Computed values

According to r2SCAN, Ga₃Tb (space group P6₃/mmc) has a slope of ω(P) for the highest-energy phonon of 3.9 cm-1/GPa, a mode Grüneisen parameter γ of the highest optical phonon of 1.45, a lowest mode Grüneisen parameter γi, excluding modes below 50 cm-1 of 1.3 and a bulk modulus B of 78 GPa.
At the r2SCAN level, D019 Fe₃Ge (space group P6₃/mmc) shows a slope of ω(P) for the highest-energy phonon of 3.3 cm-1/GPa, a mode Grüneisen parameter γ of the highest optical phonon of 1.52, a lowest mode Grüneisen parameter γi, excluding modes below 50 cm-1 of 1.0 and a bulk modulus B of 136 GPa.